the gas-phase oxidative addition Rh(EtCp) + HF → RhH(EtCp)F was studied in PBE0-D3(BJ)//ωB97X-D3(BJ) (remark: the same calculation in ωB97M-V missed its lab check on transition metals' reaction enthalpies), where its enthalpy change from reactants to products at 298 K equals -117.4 kJ mol⁻¹. the gas-phase ligand exchange Ta(CH3)3Br2 + Al(CH3)3 → Ta(CH3)4Br + Al(CH3)2Br was studied in r²SCAN-D4//ωB97X-D3(BJ) (remark: not checked against measurements), where its enthalpy change from reactants to products at 298 K equals 19.5 kJ mol⁻¹. the gas-phase ligand exchange Pt(MeCp)(CH3)3 + Al(C2H5)3 → Pt(C2H5)(MeCp)(CH3)2 + Al(C2H5)2(CH3) was studied in PBE0-D3(BJ)//ωB97X-D3(BJ) (remark: not checked against measurements), where its enthalpy change from reactants to products at 298 K equals -18.4 kJ mol⁻¹. the reaction of SiCl(CH3)2(OH) with H2O to form SiCl(CH3)(OH)2 and CH4 in the gas phase was studied in r²SCAN-D4//ωB97X-D3(BJ), where its enthalpy change from reactants to products at 298 K equals -113.6 kJ mol⁻¹. Within PBE0-D3(BJ)//ωB97X-D3(BJ), the gas-phase ligand exchange Mo((CH3)3CN)2Cl2 + Si2H6 → MoH((CH3)3CN)2Cl + SiH3SiH2Cl (remark: not checked against measurements) is found to have an enthalpy change from reactants to products at 298 K of 42.4 kJ mol⁻¹. Within r²SCAN-D4//ωB97X-D3(BJ), the gas-phase ligand exchange Nb(N(CH3)2)5 + AlH(CH3)2 → NbH(N(CH3)2)4 + Al(N(CH3)2)(CH3)2 (remark: not checked against measurements) is found to have an enthalpy change from reactants to products at 298 K of -31.4 kJ mol⁻¹. the reaction of InH2Cl with H2 to form InH3 and HCl in the gas phase was studied in r²SCAN-D4//ωB97X-D3(BJ), where its enthalpy change from reactants to products at 298 K equals 119.8 kJ mol⁻¹. the gas-phase protolysis Ti(NH2)3Cl + NH3 → Ti(NH2)4 + HCl was studied in r²SCAN-D4//ωB97X-D3(BJ) (remark: the same calculation in ωB97M-V missed its lab check on transition metals' reaction enthalpies), where its enthalpy change from reactants to products at 298 K equals 107.0 kJ mol⁻¹. the gas-phase protolysis InCp + PH3 → In(PH2) + CpH was studied in PBE0-D3(BJ)//ωB97X-D3(BJ), where its enthalpy change from reactants to products at 298 K equals 97.7 kJ mol⁻¹. the gas-phase ligand exchange Mo((CH3)3CN)2(N(CH3)2)2 + BH3 → MoH((CH3)3CN)2(N(CH3)2) + BH2N(CH3)2 was studied in r²SCAN-D4//ωB97X-D3(BJ) (remark: not checked against measurements), where its enthalpy change from reactants to products at 298 K equals -108.8 kJ mol⁻¹. Within r²SCAN-D4//ωB97X-D3(BJ), the gas-phase reaction of CrO2Cl2 with (CH3)2NNH2 giving CrO2(CH3N(CH3)NH)Cl and HCl (remark: the same calculation in ωB97M-V missed its lab check on transition metals' reaction enthalpies) is found to have an enthalpy change from reactants to products at 298 K of -33.1 kJ mol⁻¹. the gas-phase protonolysis Ir(acac)(cod) + HCOOH → Ir(HCOO)(cod) + Hacac (Hacac: acetylacetone (enol), acac: acetylacetonate, cod: 1,5-cyclooctadiene) was studied in PBE0-D3(BJ)//ωB97X-D3(BJ) (remark: the same calculation in ωB97M-V missed its lab check on transition metals' reaction enthalpies), where its enthalpy change from reactants to products at 298 K equals 48.5 kJ mol⁻¹. the reaction of GeCl3NH2 with NH3 to form GeCl2(NH2)2 and HCl in the gas phase was studied in ωB97M-V//ωB97X-D3(BJ), where its enthalpy change from reactants to products at 298 K equals 37.1 kJ mol⁻¹, its molar Gibbs energy change on reaction at 100 °C and a pressure of 1 bar equals 39.7 kJ mol⁻¹, its molar Gibbs energy change on reaction at 200 °C and a pressure of 1 bar equals 39.9 kJ mol⁻¹, its molar Gibbs energy change on reaction at 300 °C and a pressure of 1 bar equals 40.0 kJ mol⁻¹ and its molar Gibbs energy change on reaction at 400 °C and a pressure of 1 bar equals 39.8 kJ mol⁻¹. the gas-phase protolysis Cu(P(CH3)3)Cp + CH3OH → Cu(P(CH3)3)(CH3O) + CpH was studied in r²SCAN-D4//ωB97X-D3(BJ) (remark: the same calculation in ωB97M-V missed its lab check on transition metals' reaction enthalpies), where its enthalpy change from reactants to products at 298 K equals 79.3 kJ mol⁻¹. the gas-phase oxidative addition Pt(CH3)2(cod) + Cl2 → Pt(CH3)2(cod)Cl2 (cod: 1,5-cyclooctadiene) was studied in r²SCAN-D4//ωB97X-D3(BJ) (remark: the same calculation in ωB97M-V missed its lab check on transition metals' reaction enthalpies; a species has a lower, rearranged form; a species has a lower isomer), where its enthalpy change from reactants to products at 298 K equals -176.4 kJ mol⁻¹. the gas-phase silylation Ru(CH2CHCH2)2(cod) + Si2H6 → Ru(CH2CHCH2)(SiH3)(cod) + SiH3CH2CHCH2 (cod: 1,5-cyclooctadiene) was studied in r²SCAN-D4//ωB97X-D3(BJ) (remark: not checked against measurements), where its enthalpy change from reactants to products at 298 K equals 21.2 kJ mol⁻¹.